Computed values

| formula | symmetry | functional | remark | net magnetization [Bohr magnetons per atom] |
|---|---|---|---|---|
| BaS₄O₁₃ | C2/c, no. 15 | DFT (r2SCAN) | - | 0.00 |
| CrVF₄ | C2/m, no. 12 | DFT (r2SCAN) | - | 0.00 |
| Ca₂TiTcO₆ | P2₁/c, no. 14 | DFT (r2SCAN) | - | 0.00 |
| V2Co3RhGa2 | P42/mcm | DFT (PBE) | - | 0.50 |
| La₂MgZrO₆ | C2/m, no. 12 | DFT (r2SCAN) | - | 0.00 |
| A-lanthanum oxide | - | r2SCAN+rVV10 | - | 0.00 |
| TiCoH₃ | Cmcm, no. 63 | DFT (r2SCAN) | - | 0.00 |
| UMn₂C | P4/nmm, no. 129 | r2SCAN+rVV10 | - | 0.55 |
| NaAlCrF₆ | Pc, no. 7 | PBE+U | the magnetic order is undecided | 0.44 |
| Li₂CeBeO₄ | I4̄2m, no. 121 | DFT (r2SCAN) | - | 0.00 |
| 3R-NbSe2 | R3m | vdW-DF-cx | - | 0.00 |
| CsSrH₃ | Pm3̄m, no. 221 | DFT (r2SCAN) | - | 0.00 |
| PrPaO₄ | I4₁/amd, no. 141 | DFT (r2SCAN) | 4f moments left out | 0.00 |
| LiUN₂ | P3̄m1, no. 164 | DFT (r2SCAN) | - | 0.00 |
| TiO2 | C2/m | DFT (PBE) | - | 0.00 |
| CuCdF₄ | I4/mcm, no. 140 | DFT (PBE) | - | 0.00 |
| Sr₄FeO₅ | Pmmn, no. 59 | r2SCAN+U | - | 0.00 |
| K₂V₃SbO₁₀ | Pna2₁, no. 33 | r2SCAN+U | the magnetic order is undecided | 0.00 |
| Cs₂MnFeAs₂ | P4̄m2, no. 115 | r2SCAN+rVV10 | the magnetic order is undecided | 0.00 |
| NiHPO₄·3H₂O | P1, no. 1 | r2SCAN+U+rVV10 | the magnetic order is undecided | 0.12 |
| CsNaFe₂O₄ | Pc, no. 7 | DFT (r2SCAN) | - | 0.00 |
| Zr4Ru | I4/m | DFT (r2SCAN) | - | 0.00 |
| Na₂AgBiO₄ | P2/c, no. 13 | DFT (r2SCAN) | - | 0.00 |
| Pb₂ThO₄ | I4/mmm, no. 139 | r2SCAN+rVV10 | - | 0.00 |
| CdXe₂Br₂ | R3̄m, no. 166 | r2SCAN+D4 | - | 0.00 |
| Rb₂MgSnO₄ | Pnnm, no. 58 | r2SCAN+rVV10 | - | 0.00 |
| zirconium silicon selenide | P4/nmm, no. 129 | DFT (PBE) | - | 0.00 |
| NdTa3S6 | R32 | DFT (PBE) | 4f moments left out | 0.00 |
| NaScSbBr₇ | P1̄, no. 2 | r2SCAN+rVV10 | - | 0.00 |
| FeB2O3F2 | Cm | r2SCAN+U | - | 0.00 |
| GeVCl₄ | I2₁2₁2₁, no. 24 | r2SCAN+U | - | 0.00 |
| ZnMn₄S₅ | P3m1, no. 156 | r2SCAN+rVV10 | - | 0.00 |